According to ωB97X-D3(BJ), the prereaction complex for gas-phase formation of CuBr and HCl from CuCl and HBr by protonolysis (2S+1 = 1) has a Cu-Cl distance (bond that the reaction breaks) of 2.09 Å, a Cu-Cl Mayer bond order (bond that the reaction breaks) of 0.97, a H-Br distance (bond that the reaction breaks) of 1.43 Å, a H-Br Mayer bond order (bond that the reaction breaks) of 0.95, a Cu-Br distance (bond that the reaction forms) of 2.34 Å and a Cu-Br Mayer bond order (bond that the reaction forms) of 0.52.